Simulation summary

Formula; Space group; System; Method; Remark; Defect formation enthalpy ΔH_f [eV]
KCuH2; No. 12; neutral H-site vacancy (site 1 of 2), 32-atom host supercell, chemical potentials taken from the elemental phases; PBEsol; -; 1.4
BeCdSe2; No. 115; neutral F at an interstitial site, 32-atom host supercell, chemical potentials taken from the elemental phases; PBEsol; -; -2.0
KBaSb; No. 157; neutral native Ba interstitial, 27-atom host supercell, chemical potentials taken from the elemental phases; LDA; doubtful: it includes the strain energy of another functional's geometry; 0.9
CaIrGaAl; No. 160; neutral Ga-site vacancy, 52-atom host supercell, chemical potentials taken from the elemental phases; PET-MAD-S 1.6 (machine-learned potential); -; 1.5
Hf2Ta3Si4; P21/c; neutral Si vacancy (next to 4 Hf, 1 Si and 4 Ta), 36-atom cell, from the pure elements; GAM; doubtful: it includes the strain energy of another functional's geometry; 4.0
LaPt3PdB; P-31m; neutral Pt-on-B antisite, 36-atom cell, from the pure elements; PBEsol; -; 3.3
GeSiN2O; No. 25; neutral Si-on-Ge antisite, 40-atom host supercell, chemical potentials taken from the elemental phases; SCAN; doubtful: it includes the strain energy of another functional's geometry; -3.0
Nb8AsP7; No. 35; neutral As-on-P antisite (site 4 of 4), 32-atom host supercell, chemical potentials taken from the elemental phases; OFR2; doubtful: it includes the strain energy of another functional's geometry; 0.6
BaMg8Al4; No. 139; neutral Mg-site vacancy (10-fold site), 52-atom host supercell, chemical potentials taken from the elemental phases; r2SCAN; doubtful; 0.9
Ba2SiS4; P21/m; neutral Ba vacancy (8-fold site), 28-atom cell, from the pure elements; AM05; doubtful: it includes the strain energy of another functional's geometry; 7.1
Mg3Y2; No. 123; neutral Y-site vacancy (8-fold site), in the yttrium-rich limit, using a cell of 40 atoms; OFR2; doubtful: it includes the strain energy of another functional's geometry; 1.9
SrCaNI; R3m; neutral Ca interstitial, 28-atom cell, from the pure elements; MACE-MPA-0 (machine-learned potential); -; 3.1
TiNb3C2N2; R3m; neutral Ti vacancy, 32-atom cell, from the pure elements; PBEsol; -; 5.2
Zr2O; No. 162; neutral O-site vacancy (site 1 of 2), in the zirconium-rich limit, using a cell of 27 atoms; LDA; doubtful: it includes the strain energy of another functional's geometry; 0.2
Pd14ZnAs; No. 38; neutral Zn-on-Pd antisite (site 1 of 7), 32-atom host supercell, chemical potentials taken from the elemental phases; r2SCAN; -; -1.4
Ti3Rh2In3; P-62m; neutral Rh-on-Ti antisite, 24-atom cell, from the pure elements; r2SCAN; -; 1.1